{"formula": "amorphous indium-gallium oxide (1:1 In:Ga)", "case": "Ga atom (bonded to 5 O; 2.92 Å from the defect) at interstitial H (charge -1; as H on metal; nearest metals In at 1.8 Å, Ga at 2.9 Å, Ga at 3.0 Å, Ga at 3.2 Å and Ga at 3.3 Å)", "xc": "DFT (r2SCAN)", "remark": "such values missed their lab check; a learned potential made the glass; usually not the lowest form at this charge", "⁷¹Ga quadrupole coupling constant (C_Q) [MHz]": 17.2, "EFG asymmetry parameter η": 0.55}
{"formula": "amorphous Ga-Zn oxide (Ga:Zn = 2:1)", "case": "Ga atom (bonded to 4 O; 2.97 Å from the defect) at an O vacancy holding one H (charge +1; as H on metal; the missing O was bonded to 2 Ga and 1 Zn; nearest metals Ga at 1.7 Å, Zn at 1.8 Å, Ga at 3.0 Å, Zn at 3.3 Å and Ga at 3.5 Å)", "xc": "DFT (r2SCAN)", "remark": "such values missed their lab check; a learned potential made the glass", "⁷¹Ga quadrupole coupling constant (C_Q) [MHz]": 17.3, "EFG asymmetry parameter η": 0.42}
{"formula": "amorphous Ga-Zn oxide (Ga:Zn = 1:2)", "case": "Ga atom (bonded to 4 O; 2.59 Å from the defect) at interstitial H (charge +1; as a hydroxyl; nearest metals Zn at 2.3 Å, Zn at 2.4 Å, Ga at 2.6 Å, Zn at 2.7 Å and Zn at 3.1 Å)", "xc": "DFT (r2SCAN)", "remark": "such values missed their lab check; a learned potential made the glass; includes a lasting rearrangement of the glass; the sign means little, as η is near 1", "⁷¹Ga quadrupole coupling constant (C_Q) [MHz]": -18.1, "EFG asymmetry parameter η": 0.92}
{"formula": "a-InGaZnO4 (cooling rate 3 K/ps)", "case": "Ga atom (bonded to 5 O; 3.23 Å from the defect) at interstitial H (charge -1; as a hydroxyl; nearest metals Ga at 2.4 Å, Ga at 2.4 Å, Zn at 2.6 Å, Ga at 3.2 Å and Ga at 3.3 Å)", "xc": "DFT (r2SCAN)", "remark": "such values missed their lab check; a learned potential made the glass; it may ionize in a larger cell; metals trap two of the electrons, and in HSE06 such forms are almost never as stable as charge +1; the sign means little, as η is near 1", "⁷¹Ga quadrupole coupling constant (C_Q) [MHz]": -15.2, "EFG asymmetry parameter η": 0.95}
{"formula": "a-In–Ga–Zn–O with cation ratio In:Ga:Zn = 2:3:1", "case": "Ga atom (bonded to 5 O; 3.18 Å from the defect) at an O vacancy with one H 6.0 Å away (charge -1; as H on metal; the missing O was bonded to 1 In and 2 Ga; the metals nearest to the vacant site are In at 2.0 Å, Zn at 2.3 Å, Ga at 2.5 Å, Ga at 3.0 Å and In at 3.1 Å)", "xc": "HSE06 on r²SCAN geometries", "remark": "such values missed their lab check; a learned potential made the glass; it may ionize in a larger cell; metals trap two of the electrons, and in HSE06 such forms are almost never as stable as charge +1; the sign means little, as η is near 1", "⁷¹Ga quadrupole coupling constant (C_Q) [MHz]": 17.6}
{"formula": "amorphous indium-gallium oxide (1:5 In:Ga)", "case": "Ga atom (with a share of the trapped electrons; neighbours O at 1.84, 1.90 and 1.91 Å; nearest metal Ga at 2.47 Å; 1.73 Å from the defect) at an O vacancy (charge 0; the missing O was bonded to 3 Ga; nearest metals Ga at 1.4 Å, Ga at 1.7 Å, Ga at 2.1 Å, Ga at 3.1 Å and Ga at 3.6 Å)", "xc": "LAK on r²SCAN geometries", "remark": "such values missed their lab check; a learned potential made the glass; the sign means little, as η is near 1", "⁷¹Ga quadrupole coupling constant (C_Q) [MHz]": 21.6, "EFG asymmetry parameter η": 0.98}
{"formula": "a-In–Ga–Zn–O with cation ratio In:Ga:Zn = 1:4:1", "case": "Ga atom (bonded to 5 O at 1.85 to 2.10 Å), defect-free, quenched sample 4", "xc": "DFT (r2SCAN)", "remark": "such values missed their lab check; a learned potential made the glass", "⁷¹Ga quadrupole coupling constant (C_Q) [MHz]": -18.3, "EFG asymmetry parameter η": 0.26}
{"formula": "amorphous In-Ga-Zn oxide (In:Ga:Zn = 5:1:6)", "case": "Ga atom (bonded to 5 O; to 4 O without the defect; 3.47 Å from the defect) at an O vacancy holding two H (charge 0; as two H on metals; the missing O was bonded to 4 Zn; nearest metals Zn at 1.9 Å, Zn at 1.9 Å, Zn at 1.9 Å, Zn at 2.2 Å and Ga at 3.5 Å)", "xc": "LAK on r²SCAN geometries", "remark": "such values missed their lab check; a learned potential made the glass", "⁷¹Ga quadrupole coupling constant (C_Q) [MHz]": -13.0}
{"formula": "a-In–Ga–Zn–O with cation ratio In:Ga:Zn = 1:3:6", "case": "Ga atom (bonded to 5 O; to 4 O without the defect; 2.64 Å from the defect) at interstitial H (charge -1; as a hydroxyl; nearest metals Zn at 2.6 Å, Zn at 2.6 Å, Zn at 2.6 Å, Ga at 2.6 Å and Zn at 2.8 Å)", "xc": "HSE06 on r²SCAN geometries", "remark": "such values missed their lab check; a learned potential made the glass; it may ionize in a larger cell; metals trap two of the electrons, and in HSE06 such forms are almost never as stable as charge +1; includes a lasting rearrangement of the glass", "⁷¹Ga quadrupole coupling constant (C_Q) [MHz]": 11.5}
{"formula": "amorphous gallium-zinc oxide (5:1 Ga:Zn)", "case": "Ga atom (bonded to 4 O at 1.82 to 1.96 Å), defect-free, quenched sample 6", "xc": "HSE06 on r²SCAN geometries", "remark": "such values missed their lab check; a learned potential made the glass", "⁷¹Ga quadrupole coupling constant (C_Q) [MHz]": -34.2}
{"formula": "amorphous indium-gallium oxide (2:1 In:Ga)", "case": "Ga atom (neighbours O at 1.83, 1.83 and 1.84 Å; H at 1.57 Å; nearest metal In at 3.21 Å; 1.58 Å from the defect) at interstitial H (charge -1; as H on metal; nearest metals Ga at 1.6 Å, In at 2.1 Å, In at 2.6 Å, In at 3.2 Å and In at 3.5 Å)", "xc": "LAK on r²SCAN geometries", "remark": "such values missed their lab check; a learned potential made the glass; usually not the lowest form at this charge", "⁷¹Ga quadrupole coupling constant (C_Q) [MHz]": 9.8, "EFG asymmetry parameter η": 0.33}
{"formula": "amorphous-phase Ga2O3", "case": "Ga atom (bonded to 6 O; 2.33 Å from the defect) at interstitial H (charge +1; as a hydroxyl; nearest metals Ga at 2.3 Å, Ga at 2.4 Å, Ga at 2.7 Å, Ga at 2.7 Å and Ga at 3.0 Å)", "xc": "HSE06 on r²SCAN geometries", "remark": "such values missed their lab check; a learned potential made the glass", "⁷¹Ga quadrupole coupling constant (C_Q) [MHz]": -17.5}